DFT results

We ran HSE06 on a manganese substitutional on hafnium in HfZrO₄ (#7) (polar orthorhombic phase, Hf and Zr in alternate (001) planes, charge -1, spin 2, about C1 symmetry, nucleus: Hf with 7 O at 2.04 to 2.28 Å, 3.69 Å from the atom with the most spin, mean of 2 alike) (remark: hardly checked against measurements for such a metal; the isotropic part lacks core polarization) and found that its isotropic hyperfine coupling constant of ¹⁷⁷Hf is 0.61 MHz and its ¹⁷⁷Hf anisotropic hyperfine parameter b (A∥ = a + 2b) is 0.12 MHz. When a defect pair of a scandium substitutional on hafnium and a titanium substitutional on hafnium in ferroelectric orthorhombic HfO₂ (charge 0, spin 1/2, about C1 symmetry, nucleus: Hf with 7 O at 2.02 to 2.30 Å, 2.3 Å from the atom with the most spin) is calculated with DD-PBE0 on HSE06 geometries (remark: hardly checked against measurements for such a metal; a lower, rearranged state exists; the electron may be partly the host's own; the isotropic part lacks core polarization), the isotropic hyperfine coupling constant of ¹⁷⁷Hf is -12.9 MHz and the ¹⁷⁷Hf anisotropic hyperfine parameter b (A∥ = a + 2b) is -0.53 MHz.